Simulation summary

product adduct in the gas-phase ligand-exchange reaction of WHF5 with AlH3 to give WH2F4 and AlH2F, singlet spin state / ωB97X-D3(BJ) / interatomic distance R(W-F) for the bond cleaved during the reaction 2.13 Å / W–F Mayer BO (bond cleaved in the reaction) 0.33 / interatomic distance R(Al-H) for the bond cleaved during the reaction 4.00 Å / Al–H Mayer BO (bond cleaved in the reaction) 0.00 / W–H distance (bond formed in the reaction) 1.67 Å / W–H Mayer BO (bond made in the reaction) 0.90
amorphous multicomponent oxide with In, Ga and Zn cations in a mole ratio of 2:1:2, Ga atom (bonded to 3 O and 1 H; to 4 O without the defect; 1.54 Å from the defect) at an O vacancy holding one H (charge -1; as H on metal; the missing O was bonded to 1 In, 1 Ga and 1 Zn; nearest metals Ga at 1.5 Å, Zn at 1.9 Å, In at 2.0 Å, Zn at 3.4 Å and Zn at 3.7 Å) / HSE06 on r2SCAN geometries (remark: such values missed their lab check; a learned potential made the glass; it may ionize in a larger cell; metals trap two of the electrons, and in HSE06 such forms are almost never as stable as charge +1) / NQCC C_Q for Ga-71 -11.7 MHz
missing O atom near the interface of amorphous HfO2 with amorphous SiO2, atomistic model 2, 2.6 Å into the amorphous HfO2 from interface 1, total charge 0, reaction: the O vacancy + H2 → 2 H on its cations / r²SCAN (remark: one path at one site in one model; not checked against measurements) / E_a,fwd 0.62 eV
second transition state in the aqueous cleavage of the Si-C bond of SiF3-C(SiH3)3 (a cluster model of SiC or SiCO) by F⁻, 3 further explicit waters, etchant at 1 mol/L, associative path; at this point: Si-O forms / ωB97M-V/SMD//B3LYP-D4 / Wiberg bond index of the Si–C bond to the leaving group 0.69 / IAO net charge q(Si) of the central atom 1.93 e / leaving-carbon IAO charge -1.45 e / Wiberg bond order (WBO) of the forming silicon–oxygen bond 0.07
amorphous In-Ga-Zn oxide (In:Ga:Zn = 2:1:1), O atom (bonded to 3 In and 1 Ga at 1.89 to 2.48 Å), defect-free, quenched sample 8 / r²SCAN (remark: such values missed their lab check; a learned potential made the glass) / ¹⁷O C_Q -3.71 MHz / η (EFG) 0.47
Ge(111) with a single hydrogen atom chemisorbed on each first-layer germanium atom, etch step (*Ge)GeCl3 + Cl2(g) → *GeCl + GeCl4(g) (Cl2 breaking the last Ge-Ge back bond; once the site has reacted with 2 HCl), periodic slab with a lateral area of 1.25 nm² / HSE06-D3(BJ)//r2SCAN+rVV10 (remark: its k-points omit Γ, so the gap may be too wide) / calculated band gap of the thin slab before the reaction step, including surface states 1.43 eV / position of the slab's highest filled level prior to reaction, with the vacuum level set to zero -5.59 eV / lowest unoccupied orbital energy of the initial slab on the absolute vacuum scale -4.16 eV
amorphous indium-zinc oxide (1:3 In:Zn), O atom (bonded to 2 In and 2 Zn; 3.83 Å from the defect) at an O vacancy holding two H (charge +2; as one H on metal and a hydroxyl; the missing O was bonded to 3 In and 1 Zn; nearest metals Zn at 1.7 Å, In at 2.0 Å, In at 2.6 Å, In at 3.0 Å and In at 3.6 Å) / r²SCAN (remark: such values missed their lab check; a learned potential made the glass) / ¹⁷O C_Q 2.29 MHz / η (EFG) 0.48
single Hf atom adsorbed at the B step edge (triangular microfacet) of Ru(0001) / r2SCAN+rVV10 (remark: this method missed its lab check on barriers; the slab's magnetism may be an artefact) / E_a for hopping along the step foot 0.390 eV / excess energy of the hop-down transition state over the terrace-hop transition state 0.978 eV